{"compound": "Pd₆NiSr₂", "space_group": "R3̄m, #166", "system": "j: 0.1, double counting: fixed, bands: r2scan, kelvin: 600", "method": "r2SCAN+DMFT at 600 K with J = 0.1 eV and a fixed double counting, paramagnetic", "paramagnetic DMFT band gap [eV]": 0.0, "largest long-lived local moment along one axis in paramagnetic DMFT [Bohr magnetons]": 0.79, "maximum instantaneous local moment along a single axis (DMFT) [Bohr magnetons]": 1.01}
{"compound": "In₄PdBa", "space_group": "Cmcm, #63", "method": "r2SCAN meta-GGA", "theoretical density [g cm⁻³]": 7.46, "signed distance to the hull of all other phases (positive above) [meV per atom]": 28, "cohesive energy [eV atom⁻¹]": 3.18, "DOS(EF) [per eV per atom]": 0.36}